Simulation summary

| Formula | Space group | System | Theory | Formation energy per atom [eV per atom] | experiment |
|---|---|---|---|---|---|
| cubic W3Mo | Fm-3m, cubic | - | DFT-PBEsol | 0.00 | - |
| Tl2S3 | R-3m | - | r2SCAN+rVV10 | -0.14 | - |
| tetragonal Ga4GeSb2Se | I-4, tetragonal | - | DFT (r2SCAN) | -0.27 | - |
| double perovskite NaBa2OsO6 | - | - | DFT (r2SCAN) | -2.21 | - |
| Y3GaTe2 | Immm | - | r2SCAN+rVV10 | -1.33 | - |
| monoclinic TeSe4 | Cc, monoclinic | - | r2SCAN+rVV10 | 0.11 | - |
| orthorhombic Zn2GaO2N | Cmc21, orthorhombic | - | r2SCAN+rVV10 | -1.33 | - |
| Ir4Si5 | P-4c2 | - | r2SCAN+rVV10 | -0.67 | - |
| Mg2ZnO3 | Immm | - | r2SCAN+rVV10 | -2.55 | - |
| tetragonal Ba7SrW8O32 | I-4, tetragonal | - | B3LYP | -2.91 | - |
| tetragonal WCd3Zn4Sn8Sb16 | I-4, tetragonal | - | r2SCAN+rVV10 | 0.05 | - |
| tetragonal PdTl2 | I4/mcm, tetragonal | - | DFT (r2SCAN) | -0.16 | - |
| orthorhombic In12Ga4Ir2O15 | Pnn2, orthorhombic | - | DFT (r2SCAN) | -1.55 | - |
| Mo16Ni31Sb | Fmm2 | - | DFT (r2SCAN) | -0.01 | - |
| Nb2CS MAX phase | - | - | DFT (r2SCAN) | -0.94 | - |
| orthorhombic CdAlAsSe | Pca21, orthorhombic | - | DFT (r2SCAN) | -0.69 | - |
| orthorhombic K3Au4 | Immm, orthorhombic | - | DFT (r2SCAN) | -0.31 | - |
| rhombohedral ZnPdF6 | R-3, rhombohedral | - | r2SCAN+rVV10 | -1.93 | - |
| rhombohedral Mn2GaSbO6 | R3, rhombohedral | - | r2SCANh | -1.94 | - |
| α-Ti3AlC2 | - | spin-paired calculation | DFT (r2SCAN) | -0.88 | - |
| Tl2CdSnS4 | I-42m | - | r2SCAN+rVV10 | -0.58 | - |
| triclinic SrSi7P10 | P1, triclinic | - | DFT (r2SCAN) | -0.34 | - |
| SrCaSn | Pnma | - | HSE06+D3 | -0.83 | - |
| Y2Co | C2/m | - | DFT (r2SCAN) | -0.05 | - |
| monoclinic Zr2V2C3 | C2/m, monoclinic | - | revTPSS | -0.80 | - |
| trigonal CuPt2Te6 | P-31m, trigonal | - | r2SCAN+D4 | -0.29 | - |
| monoclinic Ba2GeP2 | P21/c, monoclinic | - | DFT (r2SCAN) | -1.05 | - |
| W2Ni21B6 | Fm-3m | - | DFT (r2SCAN) | -0.22 | - |
| hexagonal Mn5Si3 | P63/mcm, hexagonal | - | DFT-PBEsol | -0.37 | formation enthalpy = -48 kcal/mol, or -0.26 eV/atom (D88, 298 K) |
| orthorhombic Ce3CuSi2 | Pnma, orthorhombic | - | DFT (r2SCAN) | -0.57 | - |
| orthorhombic Sc2Mo3O12 | - | - | DFT (r2SCAN) | -2.67 | - |
| orthorhombic TmCoSi | Pnma, orthorhombic | - | DFT (r2SCAN) | -0.73 | - |